DFT results

A (103) slab of PtRu [P4/mmm] was studied in r2SCAN, where its surface energy equals 2.35 J/m2.

AlRe3Ti2 [P63/mmc] was studied in r2SCAN, where its cell volume per atom equals 15.8 Å^3/atom.